Calculated properties

reaction Zr(N(CH3)2)* + H* → Zr* + HN(CH3)2* on Si-terminated ZrSi2(021) (axes c < a < b)
functional: harmonic transition-state theory on rev-vdW-DF2
remark: this method missed its lab check on barriers
log10 of the forward rate constant in s⁻¹ (200 °C, per site at unit coverages): -10.6
log10 of the forward rate constant in s⁻¹ (300 °C, per site at unit coverages): -6.7
log10 of the forward rate constant in s⁻¹ (400 °C, per site at unit coverages): -3.9
log10 of the backward rate constant in s⁻¹ (300 °C, per site at unit coverages): 4.7

nitrided Si(001)/SiO2 stack, added S atom (bonded to 2 Si at 2.10 Å with an angle of 108°; 2.1 Å into the amorphous SiO2 from the interface) at an N dangling bond (backed by two Si) with S in place of the N (charge 0; 2.1 Å into the amorphous SiO2 from the interface) in a stack
functional: r²SCAN ΔSCF on HSE06 geometries
remark: atoms' shifts narrowly missed their lab check; one small model of the interface
core-level S 2p3/2 binding energy (from the valence band maximum of Si, calibrated to one measured line): 162.15 eV

Mo (space group #229), in shear on (001) along [100], other stresses relaxed
functional: RPBE
remark: not checked against measurements
engineering shear strain at the peak stress: 24.5 %

loss of one H atom from adsorbed SiHCH3 to the Ni(111) surface, leaving SiCH3* and H*
functional: rev-vdW-DF2
remark: this method missed its lab check; a stray imaginary mode, so a lower structure may lie near; no saddle was found on the path
energy of the proposed path's top above the adsorbed reactant: 0.00 eV

H_i near the a-Al2O3/a-InGa3Zn2O8 interface, 0.6 Å into the amorphous InGa3Zn2O8 from interface 1, bonded to 1 O at charge +1, bonded to 1 Zn at charge -1
functional: HSE06 hybrid DFT
remark: one site in one model; shallow levels aren't counted; its depth differs with its charge
stable charge across the gap of amorphous InGa3Zn2O8: 1 e

amorphous Al2O3 with 7.2×10¹⁴ OH/cm², reaction O-H* + AlMe3 → O-AlMe2* + CH4 (AlMe3 = trimethylaluminium) at a full inhibitor layer of aniline (bound by aniline + OH* → C6H6N* + H2O; 4.5 per nm²), less one molecule per cell,, 1.11 nm² cell
functional: HSE06-D3(BJ)//r²SCAN+rVV10
remark: not checked against measurements; one patch of a glass that a learned potential made; the slab has a lower form
transition-state energy (relative to the separated reactants): 0.10 eV
activation barrier (from the adsorbed state): 1.09 eV
shift of the transition-state energy by the inhibitor (inhibited less uninhibited surface, each at its best site): 1.55 eV
reaction energy (from the separated reactants to the adsorbed products): -1.83 eV
reaction energy (from the separated reactants to the separated products): -2.04 eV

freestanding Hf0.5Zr0.5O2 membrane with (001) faces and 4 cation layers, derived from the monoclinic P21/c polymorph, Hf and Zr in alternate planes, with 2 × (O replaced by 2 F) on each face per 27 Å² cell
functional: r²SCAN+rVV10
remark: not checked against measurements
spacing between cation layers 1 and 2 (counted from the face with the higher vacuum level): 2.640 Å
spacing between cation layers 2 and 3 (counted from the face with the higher vacuum level): 2.603 Å
spacing between cation layers 3 and 4 (counted from the face with the higher vacuum level): 2.644 Å

an isolated pair of neutral V and Y atoms, lowest electronic state found, head-on collision, by centre-of-mass energy
functional: scalar-relativistic r²SCAN
remark: not checked against measurements; r2SCAN's free V atom has a configuration that isn't the lowest in CCSD(T)
distance of closest approach (at 1 eV): 1.782 Å
distance of closest approach (at 3 eV): 1.668 Å
distance of closest approach (at 10 eV): 1.487 Å
distance of closest approach (at 30 eV): 1.283 Å
distance of closest approach (at 100 eV): 1.032 Å
distance of closest approach (at 300 eV): 0.805 Å

the gas-phase ion-pair formation e⁻ + AlH(NMe2)2 → Al(NMe2)2⁺ + H⁻ + e⁻
functional: PBE0-D3(BJ)//ωB97X-D3(BJ)
remark: not checked against measurements
thermochemical threshold energy at 0 K: 9.29 eV

amorphous InGaZnO4, In atom (bonded to 5 O at 2.02 to 2.35 Å), defect-free, quenched sample 2
functional: r²SCAN with semicore states
remark: such values missed their lab check, which had only other elements; a learned potential made the glass; the sign means little, as η is near 1
quadrupole coupling C_Q of ¹¹⁵In: -332 MHz

initially pristine α-quartz SiO2(0001) siloxane surface in which 4.9 oxygen atoms per nm² have each been exchanged for 2 F, reaction O(surface) + 2 HF(g) → 2 F(surface) + H2O(g), 1.44 nm² cell
functional: rev-vdW-DF2//r²SCAN+rVV10
remark: not checked against measurements; a rebuilt layer, which a real surface needn't reach
mean reaction energy (from zero up to this coverage): -1.56 eV
mean reaction energy (from 3.5 per nm² up to this coverage): -1.55 eV

splitting of Al(C2H5)3* into Al(C2H5)2* and C2H5* on Al-terminated γ-TiAl(110)
functional: RPBE//rev-vdW-DF2
remark: it probably has a faster way to split; a reactant or product has no intact minimum
energy of the transition state relative to the gas-phase reactant: 0.13 eV

gaseous Ti(O)H⁻, anion of: hydridooxotitanium
functional: ωB97M-V//ωB97X-D3(BJ)
ground-state spin multiplicity: 3

reaction AlH2(MeCp)* → AlH2* + (MeCp)* on Al/Sc-terminated Al3Sc(111)
functional: rev-vdW-DF2
remark: DFT didn't follow the whole path
Al-C distance in the transition state (breaking bond): 2.59 Å
magnitude of the transition state's imaginary frequency (rigid slab): 93 cm-1
net Bader charge on the adsorbate in the transition state: -0.98 e
zero-point correction to the forward barrier: -0.06 eV

amorphous Si3N4, surface groups: 4.3 NH2/nm² + 4.3 NH/nm², reaction N-H* + Ru(EtCp)2 → N-Ru(EtCp)* + EtCpH (Ru(EtCp)2 = bis(ethylcyclopentadienyl)ruthenium) at a full inhibitor layer of pivalic acid (bound by tBuCOOH + NH2* → C5H9O2* + NH3; 3.4 per nm²), less one molecule per cell,, 1.16 nm² cell
functional: r²SCAN+rVV10
remark: not checked against measurements; a higher saddle may lie on the way; its edge-sharing tetrahedra may be unusually reactive; one patch of a glass that a learned potential made; the slab has a lower form
transition-state energy (relative to the separated reactants): 3.26 eV
activation barrier (from the adsorbed state): 4.11 eV
shift of the transition-state energy by the inhibitor (inhibited less uninhibited surface, each at its best site): 1.65 eV

pristine Rh(111) surface, etch step HBr(g) → Br (on 3 Rh) + H (on 3 Rh) (HBr breaking its H-Br bond), 0.99 nm² cell
functional: r²SCAN+rVV10
remark: not checked against measurements; r2SCAN+rVV10's magnetism here may be an artefact
reaction energy (from the separated reactants to the product): -2.54 eV